Simulation summary

## half-Heusler YPdSb (space group F-43m)
hybrid DFT (HSE06) results
calculated band gap: 0.47 eV

## rhombohedral RuCo (space group #166)
RPBE results
remark: not the ground state
calculated band gap: 0.00 eV